| compound | space group | case | functional | result |
|---|---|---|---|---|
| LiIn2SbTe2 | I-4m2 | - | PET-OMAD-S (machine-learned potential) | lowest optical phonon frequency at Γ (imaginary shown as negative) 37.90 1/cm |
| VTi₂Si₂ | P4/mbm | +0.5% uniaxial strain along [110] | optB86b-vdW | calculated energy band gap 0.00 eV |
| In₄ZnMgO₈ | F4̄3m | -2.25% uniaxial strain along [111] | HSE | calculated lowest direct band-gap energy E_dir 3.262 eV |
| Zn₂CdBeSe₄ | Pmm2 | - | GGA-PBEsol | aggregate shear-wave velocity VS 2.273 km/s; Debye temperature from elastic wave velocities 269.5 K |